Al on Zn's site next to a vacancy of Zn in InGaZnO4 in P2/m (Ga and Zn ordered in rows, charge 0, spin 1/2, about C1 symmetry, nucleus: O with 2 Ga at 1.87 to 2.17 Å and 2 Zn at 2.04 Å, 2.49 Å from the atom with the most spin) was studied in DD-PBE0 on HSE06 geometries (remark: this charge is never the stable one), where its isotropic ¹⁷O hyperfine coupling a equals -15.7 MHz, its axial ¹⁷O hyperfine coupling b (A∥ = a + 2b) equals -17.2 MHz, its quadrupole coupling eQVzz/h of ¹⁷O equals -3.23 MHz and its net spin on the atom (in its Voronoi cell) equals 0.096 electrons.

Within HSE06 + transition-state theory with r²SCAN prefactors, O-site vacancy in 1:5 Ga:Zn amorphous oxide (cation atomic ratio) (150-atom cell, configuration 4) (remark: a learned potential made the glass; not checked against measurements) is found to have an activation energy of the defect's diffusivity (charge +2, 100 to 400 °C) of 1.44 eV and a log10 of the diffusivity's Arrhenius prefactor in cm²/s (charge +2, 100 to 400 °C) of -0.8.

Within a collision-limit estimate on PBE0-D3(BJ), the gas-phase reaction WO(NEt2)4 → WO(NEt2)3 + NEt2 (remark: not checked against measurements) is found to have a log10 of an upper bound on the high-pressure rate constant in s⁻¹ (200 °C) of -1.5, a log10 of an upper bound on the high-pressure rate constant in s⁻¹ (300 °C) of 2.7 and a log10 of an upper bound on the high-pressure rate constant in s⁻¹ (400 °C) of 5.6.

Within ωB97M-V//ωB97X-D3(BJ), gaseous Hf(NEt2)4 (name: tetrakis(diethylamido)hafnium) (remark: not checked against measurements) is found to have a vertical ionization energy of 7.21 eV and an adiabatic ionization energy of 6.76 eV.

COOH_ad → CO2_ad + H_ad on δ-Ni2Si (100) (Ni-terminated, axes b < a < c) was studied in harmonic transition-state theory on rev-vdW-DF2 (remark: this method missed its lab check on barriers), where its log10 of the forward rate constant in s⁻¹ (200 °C) equals 2.7, its log10 of the forward rate constant in s⁻¹ (300 °C) equals 4.6, its log10 of the forward rate constant in s⁻¹ (400 °C) equals 5.9 and its log10 of the backward rate constant in s⁻¹ (300 °C, per site at unit coverages) equals 3.6.

Within PBEsol, Ca-Si co-doped wurtzite AlN with 4.17% Ca and 4.17% Si on the cation sites (stress-free, Al44Ca2Si2N48 SQS supercell, one configuration, monodomain) (remark: not checked against measurements) is found to have a piezoelectric constant e33 of 1.56 C/m², a piezoelectric constant e31 of -0.62 C/m², a piezoelectric constant e15 of -0.37 C/m² and a piezoelectric constant e31,f of a clamped film of -1.12 C/m².

Si–N acid hydrolysis with H3O⁺(aq) at SiF2-NH in cyclo-SiF2NH(SiH2NH)2 (Si3N4 cluster model) (etchant conc. 1 M, 3 added explicit waters, 2nd alternate to the lowest path located, associative type) was studied in r²SCAN-D4/SMD//B3LYP-D4 (remark: this method missed its lab check; rough, as a constrained structure stands in for a saddle; ωB97M-V's Si-N barriers are far below those from measured etch rates), where its Gibbs energy barrier at 25 °C (largest rise from the reactants or any minimum reached first) equals 67.1 kJ/mol.

Within DD-RSH-CAM, interstitial Mg in alpha-AlF3 in R-3c is found to have a distance from the Mg atom to its nearest neighbour, F (charge +2) of 2.01 Å.

Al substituting for Sc at the metastable form of the coincidence interface of Al3Sc(111) with N-terminated wurtzite AlN(000-1) (antisite coverage of 1 per 1.16 nm², lattice matching 4:13 (surface cells), θ = 13.9°, ε(AlN) = 3.2%, 3.2%) was studied in PBEsol (remark: not checked against measurements; an idealized interface, with no sites tried inside the AlN; the clean interface may be only metastable), where its segregation energy from a substitutional site in bulk Al3Sc (negative if bound) (most stable site) equals -1.99 eV.

Within optB88-vdW//rev-vdW-DF2, Ti(CH3CH(CH3)O)4 adsorbed on Al-terminated Al3Ti(110) precovered with 5.9 CH3 per nm² (1.87 nm² cell) (remark: the same calculation in rev-vdW-DF2 missed its lab check on clean surfaces; an adsorbed state may be short-lived) is found to have an adsorption energy (negative if bound) of -1.06 eV.

Within r²SCAN on HSE06 geometries, C substituting for N neighboring the N vacancy in orthorhombic disilicon dinitride oxide in Cmc2_1, no. 36 (charge -1, spin 1/2, about C1 symmetry, nucleus: Si with 1 O at 1.64 Å and 2 N at 1.72 to 1.75 Å, with the most spin) (remark: the isotropic part lacks core polarization) is found to have an isotropic ²⁹Si hyperfine coupling a of -825 MHz and an axial ²⁹Si hyperfine coupling b (A∥ = a + 2b) of -46.5 MHz.

Within LAK on r²SCAN geometries, a Zn atom (bonded to 4 O; to 5 O without the defect; 2.27 Å from the defect) at an O vacancy (charge 0; the missing O was bonded to 2 In, 1 Ga and 1 Zn; nearest metals Ga at 1.6 Å, In at 1.8 Å, Zn at 2.3 Å, In at 2.7 Å and In at 3.5 Å) in a-InGaZnO (In:Ga:Zn = 5:1:6) (remark: such values missed their lab check; a learned potential made the glass) is found to have a quadrupole coupling C_Q of ⁶⁷Zn of 42.7 MHz.

the germanium–cadmium neutral-atom pair in isolation (collision: head-on, energy: CM frame, electronic state: lowest found) was studied in scalar-relativistic LDA (remark: not checked against measurements), where its distance of closest approach (at 1000 eV) equals 0.635 Å and its distance of closest approach (at 3000 eV) equals 0.458 Å.

Within B3LYP-D4/C-PCM, the third transition state for Si–N bond cleavage by aqueous HF2⁻ in the silicon nitride cluster model Si(NH2)2(OH)-N(SiH3)2 (3 further explicit waters, etchant at 1 mol/L, associative path; at this point: H transfer) is found to have a Si-N distance (bond to the leaving group) of 1.848 Å and a magnitude of the imaginary frequency of 354 cm-1.

Rh(acac)3 adsorbed on Si-terminated MnP-type RhSi(011) (axes b < a < c) precovered with 2.5 N(CH3)2 per nm² (1.58 nm² cell, acac: acetylacetonate) was studied in RPBE//rev-vdW-DF2 (remark: the same calculation in rev-vdW-DF2 missed its lab check on clean surfaces; it binds differently on the clean surface), where its change in adsorption energy from the clean surface (positive if weaker) equals -0.27 eV.

SiH2F* → SiHF* + H* on the Si-terminated tetragonal WSi2(112) surface was studied in harmonic transition-state theory on r²SCAN+rVV10//rev-vdW-DF2 (remark: the same calculation in rev-vdW-DF2 missed its lab check on barriers), where its log10 of the forward rate constant in s⁻¹ (200 °C) equals 6.2, its log10 of the forward rate constant in s⁻¹ (300 °C) equals 7.2 and its log10 of the forward rate constant in s⁻¹ (400 °C) equals 7.9.